{"formula": "a-SiO2 with Si-CH3 species at an areal density of 4.1 nm⁻²", "case": "etch step (*O)3Si(CH3) + HCl(g) → (*O)2SiCl(CH3) + *OH (HCl breaking the Si-O back bond), Si center with bond distances of 1.61, 1.64 and 1.66 Å to O and 1.84 Å to C before reaction, 1.66 Å bond cleaved, 1.45 nm² simulation cell", "xc": "transition-state theory on r2SCAN+rVV10", "remark": "this method missed its lab check on barriers; may include the release of crowding strain; one patch of a glass that a learned potential made; one site of one small amorphous model", "common logarithm of the rate in s⁻¹ per empty site for crossing the barrier from the gas at 1 Torr and 25 °C": -16.6, "common logarithm of the rate in s⁻¹ per empty site for crossing the barrier from the gas at 1 Torr and 250 °C": -8.5, "common logarithm of the rate in s⁻¹ per empty site for crossing the barrier from the gas at 1 Torr and 600 °C": -4.2, "log₁₀[k(25 °C)/s⁻¹] for reaction from the adsorbed complex": -13.0, "log₁₀[k(250 °C)/s⁻¹] for reaction from the adsorbed complex": -2.5, "log₁₀[k(600 °C)/s⁻¹] for reaction from the adsorbed complex": 3.0}
{"formula": "Cl-Si(111) surface", "case": "reaction SiH3(g) + Cl* → SiH3Cl(g) (abstraction by a radical) at a surface Si atom, simulation box cross-sectional area: 1.15 nm2", "xc": "transition-state theory on r2SCAN+rVV10", "remark": "this method missed its lab check on barriers; a barrierless path may exist", "log_10 r for barrier crossing from the gas phase (r in s⁻¹ per unoccupied site, p = 1 Torr, T = 400 °C)": 3.6, "log_10 r for barrier crossing from the gas phase (r in s⁻¹ per unoccupied site, p = 1 Torr, T = 600 °C)": 3.8, "log_10 r for barrier crossing from the gas phase (r in s⁻¹ per unoccupied site, p = 1 Torr, T = 800 °C)": 4.0, "log_10 r for barrier crossing from the gas phase (r in s⁻¹ per unoccupied site, p = 1 Torr, T = 1000 °C)": 4.1}